DFT results

Task: estimate the r2SCAN+rVV10 result for ZnLaSb (P3m1).
Answer: imaginary part of the interband dielectric function at 3 eV 14 and imaginary part of the interband dielectric function at 5 eV 10

Q: What does r²SCAN give for Ca2BaGe3O9 (P-1)?
A: The heat of formation is -2.54 eV/atom.

Q: What does r2SCAN+rVV10 give for C10H16Cl3N5Os (C2/c)?
A: The average volume per atom is 10.5 Å³ per atom.

Q: What does r2SCAN+rVV10 give for AlInSr2Se5 (Cmc21)?
A: The hole effective mass along c is 1.0 mₑ, the effective mass of holes in the a direction is 2.1 mₑ and the hole effective mass along the b axis is 4.2 mₑ.